{"compound": "Ge", "space_group": "Fd3̄m", "system": "ordered substitutional alloy with Al occupying 1/16 of the Ge sites, neutral Ge₁₅Al supercell, space group F4̄3m, uniaxial tension along [111], all other stress components relaxed", "method": "DFT (PBEsol)", "true tensile stress at 15% strain [GPa]": 13.1, "true tensile stress at 16.2% strain [GPa]": 13.4, "true tensile stress at 17.5% strain [GPa]": 13.7, "true tensile stress at 20% strain [GPa]": 13.5, "true tensile stress at 22.5% strain [GPa]": 13.1}
{"compound": "BaTiO₃", "space_group": "P4mm", "system": "tetragonal perovskite, [101] uniaxial tensile stress, remaining stresses relaxed to zero", "method": "r2SCAN meta-GGA", "remark": "in r2SCAN the structure is unstable, or nearly so, even before it's strained; past the peak, where the crystal may have given way", "true tensile stress at 12.8% strain [GPa]": 7.10}
{"compound": "ZrO₂", "space_group": "P2₁/c", "system": "tensile loading ∥ [100], lateral and shear stresses relaxed, baddeleyite structure, a < b < c, monoclinic angle β = 99°", "method": "r2SCAN meta-GGA", "true tensile stress at 11.2% strain [GPa]": 24.5, "true tensile stress at 11.9% strain [GPa]": 25.6, "true tensile stress at 12.2% strain [GPa]": 26.0}
{"compound": "InP", "space_group": "P6₃mc", "system": "B4 structure, tensile axis ∥ [21̄1̄0], uniaxial stress state", "method": "r2SCAN meta-GGA", "true tensile stress at 28.1% strain [GPa]": 10.9}
{"compound": "W", "space_group": "Im3̄m", "system": "ordered substitutional alloy with Mg occupying 1/16 of the W sites, charge-neutral W₁₅Mg cell with Pm-3m symmetry, uniaxial tensile loading along [100], all other stress components relaxed to zero", "method": "RPBE", "true tensile stress at 15% strain [GPa]": 23.7, "true tensile stress at 17.5% strain [GPa]": 23.2}
{"compound": "ZrC", "space_group": "Fm3̄m", "system": "under uniaxial tension along [111], all other stress components relaxed", "method": "r2SCAN meta-GGA", "remark": "past the first instability in r2SCAN", "true tensile stress at 32.5% strain [GPa]": 79.5, "true tensile stress at 35% strain [GPa]": 80.2, "true tensile stress at 37.5% strain [GPa]": 79.8, "true tensile stress at 40% strain [GPa]": 78.0}
{"compound": "TiAl", "space_group": "P4/mmm", "system": "L1_0 phase at a negative pressure of −2 GPa held constant, pulled along [001], all other stresses relaxed, stress and strain referred to the dilated cell", "method": "r2SCAN meta-GGA", "remark": "past the first instability in r2SCAN", "true tensile stress at 20% strain [GPa]": 22.1, "true tensile stress at 22.5% strain [GPa]": 24.0, "true tensile stress at 25% strain [GPa]": 25.6, "true tensile stress at 27.5% strain [GPa]": 26.9, "true tensile stress at 30% strain [GPa]": 27.8, "true tensile stress at 32.5% strain [GPa]": 28.4}
{"compound": "Ti₂N", "space_group": "P4₂/mnm", "system": "anti-rutile-type structure, in tension along [001], other stresses relaxed", "method": "DFT (PBEsol)", "true tensile stress at 1% strain [GPa]": 4.02, "true tensile stress at 2.5% strain [GPa]": 9.56, "true tensile stress at 5% strain [GPa]": 17.6, "true tensile stress at 7.5% strain [GPa]": 23.8, "true tensile stress at 10% strain [GPa]": 28.7, "true tensile stress at 12.5% strain [GPa]": 32.7}
{"compound": "CuBe", "space_group": "Pm3̄m", "system": "under uniaxial tension along [111], all other stress components relaxed", "method": "r2SCAN meta-GGA", "remark": "past the first instability in r2SCAN", "true tensile stress at 12.5% strain [GPa]": 23.9, "true tensile stress at 15% strain [GPa]": 25.8, "true tensile stress at 17.5% strain [GPa]": 27.1, "true tensile stress at 20% strain [GPa]": 27.9, "true tensile stress at 22.5% strain [GPa]": 28.2, "true tensile stress at 25% strain [GPa]": 28.3}
{"compound": "Mo", "space_group": "Im-3m", "system": "ordered alloy with Mn on 1 of 16 Mo sites, neutral Mo15Mn cell of symmetry Pm-3m, in tension along [100], other stresses relaxed", "method": "r2SCAN meta-GGA", "true tensile stress at 1% strain [GPa]": 3.59, "true tensile stress at 2.5% strain [GPa]": 8.58, "true tensile stress at 5% strain [GPa]": 15.8, "true tensile stress at 7.5% strain [GPa]": 21.7, "true tensile stress at 10% strain [GPa]": 25.9, "true tensile stress at 12.5% strain [GPa]": 27.7}
{"compound": "CoAl", "space_group": "Pm-3m", "system": "under a constant hydrostatic pressure of 8 GPa, in tension along [111], other stresses relaxed, stress and strain counted from the hydrostatic state", "method": "DFT (PBEsol)", "true tensile stress at 30% strain [GPa]": 34.3, "true tensile stress at 32.5% strain [GPa]": 33.6}
{"compound": "PtAl2", "space_group": "Fm-3m", "system": "fluorite-type structure, under a constant hydrostatic pressure of 8 GPa, in tension along [100], other stresses relaxed, stress and strain counted from the hydrostatic state", "method": "DFT (PBEsol)", "remark": "past the first instability in r2SCAN", "true tensile stress at 10% strain [GPa]": 7.94, "true tensile stress at 12.5% strain [GPa]": 9.56, "true tensile stress at 15% strain [GPa]": 11.6, "true tensile stress at 17.5% strain [GPa]": 13.6, "true tensile stress at 20% strain [GPa]": 16.2, "true tensile stress at 22.5% strain [GPa]": 19.0}
{"compound": "Hf", "space_group": "P63/mmc", "system": "in tension along [2-1-10], other stresses relaxed", "method": "RPBE", "true tensile stress at 10% strain [GPa]": 4.83}
{"compound": "GaN", "space_group": "F4̄3m", "system": "under uniaxial tension along [100], all other stress components relaxed", "method": "RPBE", "true tensile stress at 15% strain [GPa]": 29.8, "true tensile stress at 17.5% strain [GPa]": 35.0, "true tensile stress at 20% strain [GPa]": 39.9, "true tensile stress at 22.5% strain [GPa]": 44.4, "true tensile stress at 25% strain [GPa]": 48.4, "true tensile stress at 27.5% strain [GPa]": 51.8}
{"compound": "BAs", "space_group": "F4̄3m", "system": "relaxed [100] tensile loading at a fixed hydrostatic pressure of 4 GPa, with the pressurized crystal as the stress and strain reference", "method": "RPBE", "true tensile stress at 30% strain [GPa]": 51.0, "true tensile stress at 32.5% strain [GPa]": 51.1, "true tensile stress at 35% strain [GPa]": 50.2, "true tensile stress at 37.5% strain [GPa]": 48.5}
{"compound": "Pt₂Si", "space_group": "I4/mmm", "system": "under uniaxial tension along [100], all other stress components relaxed", "method": "DFT (PBEsol)", "true tensile stress at 1% strain [GPa]": 1.58, "true tensile stress at 2.5% strain [GPa]": 3.97, "true tensile stress at 5% strain [GPa]": 7.71, "true tensile stress at 7.5% strain [GPa]": 11.6, "true tensile stress at 8.8% strain [GPa]": 13.4}
{"compound": "SiO2", "space_group": "P41212", "system": "α-cristobalite structure, in tension along [110], other stresses relaxed", "method": "RPBE", "remark": "past the first instability in r2SCAN", "true tensile stress at 17.5% strain [GPa]": 15.1, "true tensile stress at 20% strain [GPa]": 18.4, "true tensile stress at 22.5% strain [GPa]": 22.0, "true tensile stress at 25% strain [GPa]": 25.6, "true tensile stress at 27.5% strain [GPa]": 29.4, "true tensile stress at 30% strain [GPa]": 33.3}
{"compound": "Ru", "space_group": "P6₃/mmc", "system": "under uniaxial tension along [21̄1̄3], all other stress components relaxed", "method": "DFT (PBEsol)", "true tensile stress at 1% strain [GPa]": 5.30, "true tensile stress at 2.5% strain [GPa]": 12.5, "true tensile stress at 5% strain [GPa]": 22.5}
{"compound": "BN", "space_group": "P6₃mc", "system": "B4 structure, tensile axis ∥ [0001], uniaxial stress state", "method": "RPBE", "true tensile stress at 12.5% strain [GPa]": 16.8}
{"compound": "AlP", "space_group": "F-43m", "system": "in tension along [111], other stresses relaxed", "method": "r2SCAN meta-GGA", "true tensile stress at 15% strain [GPa]": 18.0, "true tensile stress at 17.5% strain [GPa]": 18.3, "true tensile stress at 20% strain [GPa]": 17.7}
{"compound": "TiO2", "space_group": "P42/mnm", "system": "rutile-type structure, in tension along [001], other stresses relaxed", "method": "r2SCAN meta-GGA", "remark": "past the first instability in r2SCAN", "true tensile stress at 30% strain [GPa]": 51.3, "true tensile stress at 32.5% strain [GPa]": 52.0, "true tensile stress at 35% strain [GPa]": 52.2, "true tensile stress at 37.5% strain [GPa]": 52.2, "true tensile stress at 40% strain [GPa]": 51.8, "true tensile stress at 42.5% strain [GPa]": 51.2}
{"compound": "Si₃N₄", "space_group": "P31c", "system": "α-Si₃N₄-type, uniaxial tension along [21̄1̄0], other stresses relaxed", "method": "r2SCAN meta-GGA", "true tensile stress at 15% strain [GPa]": 47.5, "true tensile stress at 17.5% strain [GPa]": 52.2, "true tensile stress at 18.4% strain [GPa]": 52.9, "true tensile stress at 18.8% strain [GPa]": 53.0, "true tensile stress at 19.1% strain [GPa]": 52.8}
{"compound": "Be", "space_group": "P6₃/mmc", "system": "under uniaxial tension along [101̄0], all other stress components relaxed", "method": "RPBE", "true tensile stress at 15% strain [GPa]": 27.8, "true tensile stress at 17.5% strain [GPa]": 28.7, "true tensile stress at 20% strain [GPa]": 28.8, "true tensile stress at 22.5% strain [GPa]": 28.6, "true tensile stress at 25% strain [GPa]": 27.9}
{"compound": "BeO", "space_group": "P6₃mc", "system": "B4 structure, tensile axis ∥ [0001], uniaxial stress state", "method": "RPBE", "true tensile stress at 1% strain [GPa]": 4.10, "true tensile stress at 2.5% strain [GPa]": 9.92, "true tensile stress at 5% strain [GPa]": 18.4, "true tensile stress at 7.5% strain [GPa]": 24.5, "true tensile stress at 8.8% strain [GPa]": 25.5, "true tensile stress at 9.4% strain [GPa]": 25.8}
{"compound": "RuSi", "space_group": "Pm3̄m", "system": "under uniaxial tension along [211], all other stress components relaxed", "method": "r2SCAN meta-GGA", "remark": "past the first instability in r2SCAN", "true tensile stress at 22.5% strain [GPa]": 23.1, "true tensile stress at 25% strain [GPa]": 22.8, "true tensile stress at 27.5% strain [GPa]": 22.4}
{"compound": "TaAl₃", "space_group": "I4/mmm", "system": "D0₂₂ type, tensile loading along [100] superimposed on 8 GPa hydrostatic pressure held fixed, remaining stresses relaxed, stress and strain referred to the pressurized reference state", "method": "DFT (PBEsol)", "true tensile stress at 1% strain [GPa]": 2.41, "true tensile stress at 2.5% strain [GPa]": 5.98, "true tensile stress at 5% strain [GPa]": 11.7, "true tensile stress at 7.5% strain [GPa]": 16.8, "true tensile stress at 10% strain [GPa]": 20.9, "true tensile stress at 12.5% strain [GPa]": 23.7}
{"compound": "Cu", "space_group": "Fm3̄m", "system": "strained along the (100) plane normal, no lateral cell relaxation", "method": "RPBE", "remark": "past the first instability in r2SCAN", "true tensile stress at 15% strain [GPa]": 15.8}
{"compound": "NiGe", "space_group": "Pnma", "system": "MnP-type, b < a < c, uniaxial tension along [100], all other stress components relaxed", "method": "r2SCAN meta-GGA", "true tensile stress at 26.2% strain [GPa]": 14.1, "true tensile stress at 27.5% strain [GPa]": 12.7}
{"compound": "ZrB2", "space_group": "P6/mmm", "system": "AlB2-type structure, in tension along [2-1-10], other stresses relaxed", "method": "r2SCAN meta-GGA", "remark": "past the first instability in r2SCAN", "true tensile stress at 12.5% strain [GPa]": 46.5, "true tensile stress at 15% strain [GPa]": 51.5, "true tensile stress at 17.5% strain [GPa]": 55.1, "true tensile stress at 20% strain [GPa]": 57.7, "true tensile stress at 22.5% strain [GPa]": 59.1, "true tensile stress at 25% strain [GPa]": 59.7}
{"compound": "HfB₂", "space_group": "P6/mmm", "system": "AlB₂ structure, under uniaxial tensile stress along [21̄1̄0]", "method": "RPBE", "remark": "past the first instability in r2SCAN", "true tensile stress at 12.5% strain [GPa]": 45.9, "true tensile stress at 15% strain [GPa]": 50.7, "true tensile stress at 17.5% strain [GPa]": 53.9, "true tensile stress at 20% strain [GPa]": 56.2, "true tensile stress at 22.5% strain [GPa]": 57.3, "true tensile stress at 25% strain [GPa]": 57.5}
{"compound": "NbAl₃", "space_group": "I4/mmm", "system": "D022, uniaxial [001] tension under a fixed hydrostatic tension of 2 GPa, all other stress components relaxed, stress and strain taken as increments from the hydrostatic state", "method": "r2SCAN meta-GGA", "true tensile stress at 15% strain [GPa]": 26.9}
{"compound": "HfN", "space_group": "Fm3̄m", "system": "under uniaxial tension along [111], all other stress components relaxed", "method": "RPBE", "remark": "past the first instability in r2SCAN", "true tensile stress at 50% strain [GPa]": 82.2}